Calculated properties

## antimony selenide (Sb<sub>2</sub>Se<sub>3</sub>) (Fdd2)
r2SCAN + spin-orbit coupling results
remark: The undoped crystal's own electrons and holes change the coefficient by 10 μV/K or more up to 10¹⁸ per cm³ at 300 K, up to 10¹⁹ at 600 K and up to 10²⁰ at 900 K, and the second set's often at heavier doping and lower temperature too. Those values, of which some even have their sign reversed, hang on the gap, and on giving electrons and holes the same relaxation time. r2SCAN usually makes a gap too narrow. HSE06 gives these bands a gap of 0.39 eV
intrinsic c-axis thermopower at 300 K: 39 uV/K
intrinsic c-axis thermopower at 600 K: 89 uV/K
intrinsic c-axis thermopower at 900 K: 91 uV/K

## brownmillerite-type In<sub>2</sub>O<sub>5</sub>Sr<sub>2</sub>
DFT-r2SCAN results
first moment of the normalized strontium partial phonon density of states: 134 cm⁻¹
first moment of the normalized indium partial phonon density of states: 175 cm⁻¹
first moment of the normalized oxygen partial phonon density of states: 368 cm⁻¹